DFT results

When the reaction Ru(PhEt)(Et-chd·H)* + H2 → RuH(PhEt)(Et-chd·H)* + H* (with that H on an atom that held the fragment) on amorphous Al2O3 with 7.2 OH per nm², carrying the product of O-H* + Ru(PhEt)(Et-chd) → O-Ru(PhEt)(Et-chd·H)* (1.11 nm² cell, gas at 10 Pa) is calculated with transition-state theory on rev-vdW-DF2//r2SCAN+rVV10 (remark: not checked against measurements; a by-product's leaving isn't counted; a lower path may exist; a product has no bond to the surface, and might desorb; one patch of a glass that a learned potential made; other bonds change too; the adsorbed and transition states count from slightly different forms of the surface; the product can fall back, so it assumes a further step that takes 1 s; the reference surface relaxed to a lower form; the slab has a lower form; the surface rearranged as it relaxed; with estimated vibrations), the base-10 logarithm of the per-site net rate in s⁻¹ at 150 °C, assuming no competing reactions is -6.1, the base-10 logarithm of the per-site net rate in s⁻¹ at 250 °C, assuming no competing reactions is -4.2, the base-10 logarithm of the per-site net rate in s⁻¹ at 350 °C, assuming no competing reactions is -2.9 and the base-10 logarithm of the per-site net rate in s⁻¹ at 450 °C, assuming no competing reactions is -2.7.
When the reaction [C2H3O2]* + Ru(acac)2(CO)2 → [C2H3O2]Ru(acac)2(CO)* + CO (Ru(acac)2(CO)2 = bis(acetylacetonato)dicarbonylruthenium) at a full inhibitor layer of acetic acid (bound by AcOH + OH* → C2H3O2* + H2O; 3.4 per nm²) on amorphous SiO2 surface bearing 4.1 OH groups per nm² (supercell area 1.45 nm², p_gas = 10 Pa) is calculated with transition-state theory on rev-vdW-DF2//r2SCAN+rVV10 (remark: not checked against measurements; an unconfirmed saddle; crowded by its periodic images; one patch of a glass that a learned potential made; the separated products may be too high; the slab has a lower form; with estimated vibrations), the base-10 logarithm of the per-site net rate in s⁻¹ at 150 °C, assuming no competing reactions is -21.4, the base-10 logarithm of the per-site net rate in s⁻¹ at 250 °C, assuming no competing reactions is -18.1 and the base-10 logarithm of the per-site net rate in s⁻¹ at 350 °C, assuming no competing reactions is -15.8.
When the reaction [CH2O]* + HfI4 → I* + [CH2O]HfI3* at a full inhibitor layer of trimethoxy(propyl)silane (bound by Si(nPr)(OMe)3 → SiC5H13O2* + CH2O* + ½ H2; 2.0 per nm²) on pristine W(110) (supercell area 1.48 nm², p_gas = 10 Pa) is calculated with transition-state theory on rev-vdW-DF2//r2SCAN+rVV10 (remark: not checked against measurements; from a constrained structure, not a true saddle; the product can fall back, so it assumes a further step that takes 1 s; the true top may be higher; with estimated vibrations), the base-10 logarithm of the per-site net rate in s⁻¹ at 150 °C, assuming no competing reactions is -6.2, the base-10 logarithm of the per-site net rate in s⁻¹ at 250 °C, assuming no competing reactions is -5.5 and the base-10 logarithm of the per-site net rate in s⁻¹ at 350 °C, assuming no competing reactions is -6.4.
When the reaction aniline → C6H6N* + H* (by C-H scission, on the surface's metal atoms) on O-precovered Ru(0001) (θ = 0.25 ML, hcp hollows, 2×2 structure) (supercell area 1.01 nm², p_gas = 10 Pa) is calculated with transition-state theory on optB88-vdW//r2SCAN+rVV10 (remark: r2SCAN+rVV10 missed its lab check on sticking probabilities; assumes that the H is carried off), the base-10 logarithm of the per-site net rate in s⁻¹ at 150 °C, assuming no competing reactions is -0.1, the base-10 logarithm of the per-site net rate in s⁻¹ at 250 °C, assuming no competing reactions is 2.3, the base-10 logarithm of the per-site net rate in s⁻¹ at 350 °C, assuming no competing reactions is 2.7 and the base-10 logarithm of the per-site net rate in s⁻¹ at 450 °C, assuming no competing reactions is 2.3.
When the reaction N-H* + HfCp(NMe2)3 → N-Hf(C5H5)(NMe2)2* + HNMe2 (HfCp(NMe2)3 = (cyclopentadienyl)tris(dimethylamido)hafnium) at a full inhibitor layer of pivalic acid (bound by tBuCOOH + NH2* → C5H9O2* + NH3; 3.4 per nm²), less one molecule per cell, on a-Si3N4 surface bearing 4.3 NH2 groups and 4.3 NH groups per nm² (supercell area 1.16 nm², p_gas = 10 Pa) is calculated with transition-state theory on r2SCAN+rVV10 (remark: not checked against measurements; from a constrained structure, not a true saddle; its edge-sharing tetrahedra may be unusually reactive; one patch of a glass that a learned potential made; the final products' energy is unknown; the slab has a lower form; with estimated vibrations), the base-10 logarithm of the per-site net rate in s⁻¹ at 150 °C, assuming no competing reactions is -40.5, the base-10 logarithm of the per-site net rate in s⁻¹ at 250 °C, assuming no competing reactions is -33.6 and the base-10 logarithm of the per-site net rate in s⁻¹ at 350 °C, assuming no competing reactions is -28.9.
When the reaction [C2H5S]* + HfCl4 → Cl* + [C2H5S]HfCl3 at a full inhibitor layer of ethanethiol (bound by EtSH + OH* → C2H5S* + H2O; 3.3 per nm²) on amorphous HfO2 with 6.7 OH per nm² (1.19 nm² cell, gas at 10 Pa) is calculated with transition-state theory on ωB97M-V//r2SCAN+rVV10 (remark: not checked against measurements; from a constrained structure, not a true saddle; in the adsorbed product the ligand only bridges to the surface; one patch of a glass that a learned potential made; the constraint may raise the top; the products lie above the transition state; with estimated vibrations), the base-10 logarithm of the per-site net rate in s⁻¹ at 150 °C, assuming no competing reactions is -0.7, the base-10 logarithm of the per-site net rate in s⁻¹ at 250 °C, assuming no competing reactions is 3.1 and the base-10 logarithm of the per-site net rate in s⁻¹ at 350 °C, assuming no competing reactions is 3.7.